Computed values

Calculations on Cd2Ge2AsP2Sb (C2) with r²SCAN (remark: without LO-TO splitting) yield a top optical phonon of 340 cm-1.
With rev-vdW-DF2, we obtain for BaCu2GeSe4 (I222, no. 23) (biaxial ε∥ = -0.75%, (001) plane) a volume of 26 Å³/atom.